DFT results

[DFT-LDA] lanthanum- and aluminum-doped Pca2_1 HfO2 with the two dopants on 3.12% and 3.12% of the cation sites respectively and 1.56% of the O sites vacant for charge compensation, fully relaxed at zero stress, one Hf30LaAlO63 special quasirandom structure, uniform switching path that exchanges the polar and spacer layers (remark: the same calculation in r2SCAN+rVV10 missed its lab check; another path to the same state is lower; real films switch at far lower fields): Ec,int from the path's maximum slope, forward direction = 17.0 MV/cm, backward intrinsic coercive field (maximum-slope estimate from the switching path) = 18.1 MV/cm
[DFT-LDA] lanthanum- and scandium-doped Pca2_1 HfO2 with the two dopants on 6.25% and 6.25% of the cation sites respectively and 3.12% of the O sites vacant for charge compensation, unstressed, one Hf28La2Sc2O62 SQS, uniform polarization inversion, polar → tetragonal → reversed polar (remark: the same calculation in r2SCAN+rVV10 missed its lab check; the tetragonal structure is no minimum here, so the path may pass by others; real films switch at far lower fields): Ec,int from the path's maximum slope, forward direction = 12.2 MV/cm, backward intrinsic coercive field (maximum-slope estimate from the switching path) = 8.1 MV/cm
[r2SCAN+rVV10] Pca2₁ Hf0.5Zr0.5O2 with 6.25% La on cation sites, compensated by vacancies on 1.56% of O sites, -1% biaxially strained (001) film, disorder represented by a single Hf15Zr15La2O63 SQS, concerted polarization flip, polar and spacer layers exchanging roles (remark: this method missed its lab check; real films switch at far lower fields): Ec,int from the path's maximum slope, forward direction = 12.0 MV/cm, backward intrinsic coercive field (maximum-slope estimate from the switching path) = 5.0 MV/cm
[DFT-LDA] wurtzite Al0.75Sc0.25N containing 16.7 at.% lanthanum relative to total cations, unstressed, one Al28Sc12La8N48 SQS, uniform polarity inversion across the flat-layer hexagonal state (remark: the same calculation in r2SCAN+rVV10 missed its lab check; real films switch at far lower fields): Ec,int from the path's maximum slope, forward direction = 15.1 MV/cm, backward intrinsic coercive field (maximum-slope estimate from the switching path) = 23.4 MV/cm
[r2SCAN+rVV10] polar orthorhombic (Pca21) ZrO2 with Sc on 12.5% of the cation sites and Ta on 12.5% of the cation sites, stress-free, one quasi-random Zr24Sc4Ta4O64 cell, uniform polarization reversal with the polar and spacer layers swapping roles (remark: this method missed its lab check; another path to the same state is lower; real films switch at far lower fields): Ec,int from the path's maximum slope, forward direction = 12.9 MV/cm, backward intrinsic coercive field (maximum-slope estimate from the switching path) = 13.3 MV/cm
[r²SCAN] wurtzite GaN with La on 16.7% of the cation sites, (0001) film at +1% biaxial strain, one quasi-random Ga40La8N48 cell, uniform polarization reversal through the layered hexagonal structure (remark: the same calculation in r2SCAN+rVV10 missed its lab check; real films switch at far lower fields): Ec,int from the path's maximum slope, forward direction = 35.4 MV/cm, backward intrinsic coercive field (maximum-slope estimate from the switching path) = 36.1 MV/cm
[r2SCAN+rVV10] Pca2₁ HfO2 with 6.25% Co on cation sites, compensated by vacancies on 3.12% of O sites, fully relaxed, one Hf30Co2O62 SQS, uniform shift-across (SA) switching path through Pbcm, O passing through the cation planes (remark: this method missed its lab check; real films switch at far lower fields): Ec,int from the path's maximum slope, forward direction = 17.0 MV/cm, backward intrinsic coercive field (maximum-slope estimate from the switching path) = 17.1 MV/cm
[r2SCAN+rVV10] polar orthorhombic (Pca21) ZrO2 with Zn on 9.38% of the cation sites and compensating vacancies on 4.69% of the O sites, stress-free, one quasi-random Zr29Zn3O61 cell, uniform polarization reversal with oxygen crossing the cation planes, through Pbcm (remark: this method missed its lab check; real films switch at far lower fields): Ec,int from the path's maximum slope, forward direction = 14.5 MV/cm, backward intrinsic coercive field (maximum-slope estimate from the switching path) = 10.7 MV/cm
[r²SCAN] Pca2₁ Hf0.5Zr0.5O2 with 6.25% Y on cation sites, compensated by vacancies on 1.56% of O sites, Hf15Zr15Y2O63 SQS (one configuration), (111) film strained biaxially by 0%, collective polarization reversal, o-t-o path (remark: the same calculation in r2SCAN+rVV10 missed its lab check; real films switch at far lower fields): Ec,int from the path's maximum slope, forward direction = 10.9 MV/cm, backward intrinsic coercive field (maximum-slope estimate from the switching path) = 8.6 MV/cm
[DFT-LDA] wz-AlN:Mg,Ti with 8.33% Mg and 8.33% Ti as percentages of all cation sites, unstressed, one Al40Mg4Ti4N48 SQS, uniform polarity inversion across the flat-layer hexagonal state (remark: the same calculation in r2SCAN+rVV10 missed its lab check; real films switch at far lower fields): Ec,int from the path's maximum slope, forward direction = 18.2 MV/cm, backward intrinsic coercive field (maximum-slope estimate from the switching path) = 17.1 MV/cm
[r2SCAN+rVV10] HfO2, polar orthorhombic Pca21 structure, O sublattice 3.12% vacant with no charge compensation, stress-free Hf32O62 supercell, uniform polarization switching through the Pbcm phase, oxygen passing through the cation planes (remark: this method missed its lab check; real films switch at far lower fields): Ec,int from the path's maximum slope, forward direction = 16.1 MV/cm, backward intrinsic coercive field (maximum-slope estimate from the switching path) = 16.1 MV/cm
[DFT-LDA] wurtzite GaN containing 33.3 at.% yttrium relative to total cations, (0001) film, +2% biaxial strain, Ga32Y16N48 SQS cell, homogeneous polarization switching via the h-BN-like structure (remark: the same calculation in r2SCAN+rVV10 missed its lab check; real films switch at far lower fields): Ec,int from the path's maximum slope, forward direction = 22.6 MV/cm, backward intrinsic coercive field (maximum-slope estimate from the switching path) = 22.8 MV/cm
[DFT-LDA] ZrO2:Ti (Pca2₁, Ti on 18.8% of cation sites), fully relaxed, one Zr26Ti6O64 SQS, uniform shift-across (SA) switching path through Pbcm, O passing through the cation planes (remark: the same calculation in r2SCAN+rVV10 missed its lab check; real films switch at far lower fields): Ec,int from the path's maximum slope, forward direction = 12.1 MV/cm, backward intrinsic coercive field (maximum-slope estimate from the switching path) = 11.7 MV/cm
[r²SCAN] HfO2:(Sc,Ta) in the polar Pca2₁ phase, on 6.25% and 6.25% of cation sites respectively, unstressed, one Hf28Sc2Ta2O64 SQS, uniform polarization inversion, polar → tetragonal → reversed polar (remark: the same calculation in r2SCAN+rVV10 missed its lab check; real films switch at far lower fields): Ec,int from the path's maximum slope, forward direction = 16.3 MV/cm, backward intrinsic coercive field (maximum-slope estimate from the switching path) = 20.5 MV/cm
[GGA-PBEsol] polar orthorhombic (Pca21) ZrO2 with Bi on 12.5% of the cation sites and compensating vacancies on 3.12% of the O sites, stress-free, one quasi-random Zr28Bi4O62 cell, uniform polarization reversal with oxygen crossing the cation planes, through Pbcm (remark: the same calculation in r2SCAN+rVV10 missed its lab check; real films switch at far lower fields): Ec,int from the path's maximum slope, forward direction = 14.9 MV/cm, backward intrinsic coercive field (maximum-slope estimate from the switching path) = 12.9 MV/cm
[DFT-LDA] wurtzite Zn0.67Mg0.33O with Ti on 2.08% of the cation sites and compensating vacancies on 2.08% of the cation sites, stress-free, one quasi-random Zn30Mg16TiO48 cell, uniform polarization reversal through the layered hexagonal structure (remark: the same calculation in r2SCAN+rVV10 missed its lab check; real films switch at far lower fields): Ec,int from the path's maximum slope, forward direction = 9.5 MV/cm, backward intrinsic coercive field (maximum-slope estimate from the switching path) = 4.9 MV/cm
[r²SCAN] Ga- and F-doped o-ZrO2 (Pca2₁), Ga on 6.25% of cation sites and F on 3.12% of anion sites, fully relaxed, one Zr30Ga2O62F2 SQS, uniform shift-across (SA) switching path through Pbcm, O passing through the cation planes (remark: the same calculation in r2SCAN+rVV10 missed its lab check; real films switch at far lower fields): Ec,int from the path's maximum slope, forward direction = 12.1 MV/cm, backward intrinsic coercive field (maximum-slope estimate from the switching path) = 12.1 MV/cm
[GGA-PBEsol] polar orthorhombic (Pca21) HfO2 with uncompensated vacancies on 1.56% of the O sites, stress-free, Hf32O63 cell, uniform polarization reversal with oxygen crossing the cation planes, through Pbcm (remark: the same calculation in r2SCAN+rVV10 missed its lab check; real films switch at far lower fields): Ec,int from the path's maximum slope, forward direction = 18.5 MV/cm, backward intrinsic coercive field (maximum-slope estimate from the switching path) = 18.6 MV/cm
[DFT-LDA] HfO2:(La,Ta) in the polar Pca2₁ phase, on 6.25% and 6.25% of cation sites respectively, unstressed, one Hf28La2Ta2O64 SQS, uniform polarization inversion, polar → tetragonal → reversed polar (remark: the same calculation in r2SCAN+rVV10 missed its lab check; real films switch at far lower fields): Ec,int from the path's maximum slope, forward direction = 14.1 MV/cm, backward intrinsic coercive field (maximum-slope estimate from the switching path) = 14.8 MV/cm
[DFT-LDA] Pca2₁ HfO2 with 3.12% Ca on cation sites, compensated by vacancies on 1.56% of O sites, Hf31CaO63 SQS (one configuration), (001) film strained biaxially by -2%, collective polarization reversal, o-t-o path (remark: the same calculation in r2SCAN+rVV10 missed its lab check; real films switch at far lower fields): Ec,int from the path's maximum slope, forward direction = 13.7 MV/cm, backward intrinsic coercive field (maximum-slope estimate from the switching path) = 11.7 MV/cm
[r²SCAN] wurtzite Al0.67Sc0.33N with Ca on 6.25% of the cation sites and compensating vacancies on 2.08% of the N sites, unstressed, one Al29Sc16Ca3N47 SQS, uniform polarity inversion across the flat-layer hexagonal state (remark: the same calculation in r2SCAN+rVV10 missed its lab check; real films switch at far lower fields): Ec,int from the path's maximum slope, forward direction = 14.6 MV/cm, backward intrinsic coercive field (maximum-slope estimate from the switching path) = 10.5 MV/cm
[GGA-PBEsol] wurtzite ZnO containing 33.3 at.% cadmium relative to total cations, unstressed, one Zn32Cd16O48 SQS, uniform polarity inversion across the flat-layer hexagonal state (remark: the same calculation in r2SCAN+rVV10 missed its lab check; real films switch at far lower fields): Ec,int from the path's maximum slope, forward direction = 15.7 MV/cm, backward intrinsic coercive field (maximum-slope estimate from the switching path) = 15.8 MV/cm
[DFT-LDA] GaN (wurtzite, P6_3mc), film orientation (0001), biaxial strain +1%, switching path: uniform, via layered hexagonal (remark: the same calculation in r2SCAN+rVV10 missed its lab check; real films switch at far lower fields): Ec,int from the path's maximum slope, forward direction = 43.7 MV/cm, backward intrinsic coercive field (maximum-slope estimate from the switching path) = 43.6 MV/cm
[r²SCAN] Ge-substituted wurtzite GaN (cation-site fraction 12.5%) with compensating cation vacancies (cation-site fraction 4.17%), unstressed, one Ga40Ge6N48 SQS, uniform polarity inversion across the flat-layer hexagonal state (remark: the same calculation in r2SCAN+rVV10 missed its lab check; real films switch at far lower fields): Ec,int from the path's maximum slope, forward direction = 37.3 MV/cm, backward intrinsic coercive field (maximum-slope estimate from the switching path) = 36.0 MV/cm
[r2SCAN+rVV10] Pca2₁ Hf0.5Zr0.5O2 with 6.25% Sc on cation sites, compensated by vacancies on 1.56% of O sites, (001) epitaxial film, biaxial strain of +3%, alloy modelled by one Hf15Zr15Sc2O63 SQS, spatially uniform switching by oxygen transit through the metal planes, via Pbcm (remark: this method missed its lab check; real films switch at far lower fields): Ec,int from the path's maximum slope, forward direction = 16.0 MV/cm, backward intrinsic coercive field (maximum-slope estimate from the switching path) = 15.6 MV/cm
[GGA-PBEsol] HfO2:Ce in the polar orthorhombic phase at 12.5% cation substitution, the dopants filling adjacent (100) cation planes in turn, stress-free Hf28Ce4O64 supercell, uniform polarization switching with interchange of the polar and nonpolar layers (remark: the same calculation in r2SCAN+rVV10 missed its lab check; another path to the same state is lower; real films switch at far lower fields): Ec,int from the path's maximum slope, forward direction = 15.5 MV/cm, backward intrinsic coercive field (maximum-slope estimate from the switching path) = 15.5 MV/cm
[DFT-LDA] lanthanum- and scandium-doped Pca2_1 HfO2 with the two dopants on 3.12% and 3.12% of the cation sites respectively and 1.56% of the O sites vacant for charge compensation, unstressed, one Hf30LaScO63 SQS, uniform polarization inversion, polar → tetragonal → reversed polar (remark: the same calculation in r2SCAN+rVV10 missed its lab check; the tetragonal structure is distorted; real films switch at far lower fields): Ec,int from the path's maximum slope, forward direction = 18.9 MV/cm, backward intrinsic coercive field (maximum-slope estimate from the switching path) = 14.0 MV/cm
[r²SCAN] polar orthorhombic (Pca21) Hf0.5Zr0.5O2 with Ce on 6.25% of the cation sites, (111) film at -1% biaxial strain, one quasi-random Hf15Zr15Ce2O64 cell, uniform polarization reversal through the tetragonal structure (remark: the same calculation in r2SCAN+rVV10 missed its lab check; real films switch at far lower fields): Ec,int from the path's maximum slope, forward direction = 10.7 MV/cm, backward intrinsic coercive field (maximum-slope estimate from the switching path) = 11.5 MV/cm
[DFT-LDA] Pca2₁ HfO2 with 12.5% Sc on cation sites, compensated by vacancies on 3.12% of O sites, fully relaxed at zero stress, one Hf28Sc4O62 special quasirandom structure, uniform switching path that exchanges the polar and spacer layers (remark: the same calculation in r2SCAN+rVV10 missed its lab check; real films switch at far lower fields): Ec,int from the path's maximum slope, forward direction = 11.3 MV/cm, backward intrinsic coercive field (maximum-slope estimate from the switching path) = 11.3 MV/cm
[GGA-PBEsol] polar orthorhombic (Pca21) ZrO2 with Y on 6.25% of the cation sites, compensating vacancies on 1.56% of the O sites and uncompensated vacancies on 1.56% of the O sites, stress-free, one quasi-random Zr30Y2O62 cell, uniform polarization reversal through the tetragonal structure (remark: the same calculation in r2SCAN+rVV10 missed its lab check; real films switch at far lower fields): Ec,int from the path's maximum slope, forward direction = 7.2 MV/cm, backward intrinsic coercive field (maximum-slope estimate from the switching path) = 5.8 MV/cm
[r²SCAN] wurtzite Al0.83Sc0.17N containing 2.08 at.% gadolinium relative to total cations, unstressed, one Al39Sc8GdN48 SQS, uniform polarity inversion across the flat-layer hexagonal state (remark: the same calculation in r2SCAN+rVV10 missed its lab check; real films switch at far lower fields): Ec,int from the path's maximum slope, forward direction = 22.3 MV/cm, backward intrinsic coercive field (maximum-slope estimate from the switching path) = 22.6 MV/cm
[DFT-LDA] polar orthorhombic (Pca21) HfO2 with Gd on 6.25% of the cation sites, Ti on 3.12% of the cation sites and compensating vacancies on 1.56% of the O sites, stress-free, one quasi-random Hf29Gd2TiO63 cell, uniform polarization reversal through the tetragonal structure (remark: the same calculation in r2SCAN+rVV10 missed its lab check; the tetragonal structure is distorted; real films switch at far lower fields): Ec,int from the path's maximum slope, forward direction = 12.6 MV/cm, backward intrinsic coercive field (maximum-slope estimate from the switching path) = 17.6 MV/cm